| compound | symmetry | system | theory | remark | result |
|---|---|---|---|---|---|
| the gas-phase reaction WO2F → WOF + O | - | - | optB88-vdW//PBE0-D3(BJ) | not checked against measurements | enthalpy of reaction at 298 K 735.2 kJ/mol |
| fourth intermediate in the aqueous cleavage of the Si-O bond of Si(NH2)3-OSiH3 (a cluster model of silicon oxynitride) by acid hydrolysis with H3O⁺ | - | 3 further explicit waters, etchant at 1 mol/L, associative path; at this point: adduct | B3LYP-D4/C-PCM | - | distance between the central Si and the leaving O 1.949 angstrom |
| H2O2 adsorbed on bare θ-TaN(0001), ending in Ta | - | coverage 1.12 per nm², reacted: split into 2 × OH (on Ta), 1 O-O bond opened | r2SCAN+rVV10 | the surface is metastable, as it has a lower form | non-local van der Waals contribution to the adsorption energy -0.29 eV |
| an isolated pair of neutral Cl and Cu atoms | - | lowest electronic state found | scalar-relativistic r2SCAN | - | highest occupied one-electron energy level at an internuclear separation of 0.2 Å -4.04 eV; highest occupied one-electron energy level at an internuclear separation of 0.25 Å -4.07 eV; highest occupied one-electron energy level at an internuclear separation of 0.3 Å -3.80 eV; highest occupied one-electron energy level at an internuclear separation of 0.35 Å -3.33 eV; highest occupied one-electron energy level at an internuclear separation of 0.4 Å -3.10 eV; highest occupied one-electron energy level at an internuclear separation of 0.45 Å -2.92 eV |
| MnP-type PtGe | - | r2SCAN structure, axes b < a < c | HSE06 + Boltzmann transport with a constant relaxation time | the same calculation in r2SCAN missed its lab check on Hall coefficients for a constant mean free path; the mean Hall coefficient's sign depends on the scattering that is assumed | low-field Hall coefficient R_0 for H ∥ a at T = 295 K 1.20 ×10⁻¹⁰ m³/C; low-field ordinary Hall constant at 295 K for a field applied along the b direction (positive if hole-like) -3.11 ×10⁻¹⁰ m³/C; ordinary Hall coefficient R_0 in the low-field limit (T = 295 K, H ∥ c, negative for electrons) 2.49 ×10⁻¹⁰ m³/C; 295 K ordinary Hall coeff. (low field, avg. over directions, − for electrons, + for holes) 0.193 ×10⁻¹⁰ m³/C |
| amorphous In2O3 (a-In2O3) | - | O atom (bonded to 4 In; 3.70 Å from the defect) at an O vacancy (charge 0; the missing O was bonded to 4 In; nearest metals In at 2.0 Å, In at 2.0 Å, In at 2.4 Å, In at 2.7 Å and In at 4.0 Å) | r2SCAN | not checked against measurements; a learned potential made the glass; it may ionize in a larger cell; with the core hole its sign may differ | initial-state chemical shift of the O 1s binding energy from its mean in the defect-free film 0.20 eV; change in the atom's initial-state O 1s binding energy on introducing the defect -0.14 eV |
| reaction Ti(CH3CH(CH3)O)2* → Ti(CH3CH(CH3)O)* + CH3CH(CH3)O* on Al-terminated γ-TiAl(110) | - | - | RPBE//rev-vdW-DF2 | this method puts whole depositions too far uphill; may include the slab's own magnetism | Δ_rE for separately adsorbed species 0.80 eV |
| zinc-blende AlAs | F-43m | Ge_As, charge -1, no free-carrier scattering, 1e20 defects/cm³, 300 K, relaxation-time approximation | r2SCAN + T-matrix and Boltzmann transport | this method missed its lab check on dopants that give free carriers; the defect's scattering is probably a little low; the change in the bonds probably reaches beyond the atoms calculated | frequency below which phonons contribute 50% of κ_L 2.3 THz; phonon mean free path at 50% cumulative thermal conductivity 390 nm |
| gas-phase dissociative electron attachment e⁻ + AsH2(OiPr) → AsH(OiPr)⁻ + H | - | - | B2GP-PLYP-D3(BJ)//ωB97X-D3(BJ) | not checked against measurements | thermochemical threshold at 0 K 1.88 eV |
| 4H-SiC | P63mc | S_Si, in its lowest form at each charge | r2SCAN | not checked against measurements | lowest principal value of the defect elastic dipole, q = +2, Fermi energy at the valence-band maximum (expansion positive) -10.1 eV; P_2 (principal elastic dipole components ordered P_1 ≤ P_2 ≤ P_3, positive = expansive), q = +2, E_F = E_VBM -1.0 eV; largest principal value of the elastic dipole tensor in charge state +2 with the Fermi level at the VBM (positive for lattice expansion) -1.0 eV |
| pair of neutral Sn and Hf atoms in vacuum | - | lowest electronic state found, spin-unrestricted | scalar-relativistic r2SCAN | - | net number of unpaired spins at a separation of 0.9 Å 2; net number of unpaired spins at a separation of 1 Å 2; net number of unpaired spins at a separation of 1.1 Å 2; net number of unpaired spins at a separation of 1.2 Å 2; net number of unpaired spins at a separation of 1.3 Å 2; net number of unpaired spins at a separation of 1.4 Å 2 |
| LuPtSi | Pnma | r2SCAN structure, axes b < a < c | HSE06 | - | mean Fermi velocity v_F 7.22 ×10⁵ m/s |